BaSm2PtO5 (space group P4/mbm), K on Ba's site, in the growth that favours it most
functional: r2SCAN with HSE06 band edges
remark: further charges may be stable
formation energy with Fermi level at valence band top (charge 0): 0.59 eV